First-principles data

With RPBE//rev-vdW-DF2, we obtain for the reaction RuF* → Ru* + F* on Ru/Si-terminated CsCl-type RuSi(110) precovered with 4.1 F per nm² (0.97 nm² of surface per periodic cell) (remark: this method puts whole depositions too far uphill; the surface itself rearranges) a reaction energy (each species adsorbed separately) of 0.28 eV.

With rev-vdW-DF2 on r2SCAN+rVV10 geometries, we obtain for the reaction In-O + HF → In-F + H-O of one molecule with one In-O bond in glassy InGaZnO4 (search over bonds of this kind, lowest result) (remark: the same calculation in r2SCAN+rVV10 missed its lab check on reaction energies; a learned potential made the glass; the search is unsure in glasses with a metal; the attacked bond doesn't fully break) a reaction energy (from the free gas and the empty glass, negative if favourable) of -1.00 eV.